We ran RPBE//rev-vdW-DF2 on the reaction NO* → N* + O* on Mo(110) (remark: no saddle was found on the path) and found that its energy barrier of the proposed pathway from the adsorbed reactant is 0.00 eV. We ran rev-vdW-DF2 on the F-transfer step from adsorbed RhF2 to the Rh(111) surface, RhF2* → RhF* + F* (remark: this method missed its lab check; no saddle, as the path falls straight to the products) and found that its energy barrier of the proposed pathway from the adsorbed reactant is 0.40 eV. We ran r2SCAN+rVV10//rev-vdW-DF2 on the reaction O2* → 2 O* on Ru(0001) precovered with 1.9 acac per nm² (1.59 nm² cell, acac: acetylacetonate) (remark: the same calculation in rev-vdW-DF2 missed its lab check on clean surfaces' barriers; an adsorbed state may be short-lived; no saddle, as the path falls straight to the products) and found that its energy barrier of the proposed pathway from the adsorbed reactant is 0.29 eV. We ran optB88-vdW//rev-vdW-DF2 on the reaction Al(N(CH3)2)2I* → Al(N(CH3)2)2* + I* on Al/Sc-terminated Al3Sc(111) (remark: the same calculation in rev-vdW-DF2 missed its lab check; no saddle, as the path falls straight to the products) and found that its energy barrier of the proposed pathway from the adsorbed reactant is 0.06 eV and its energy of the highest point on the proposed path relative to the gas-phase reactant is -2.23 eV.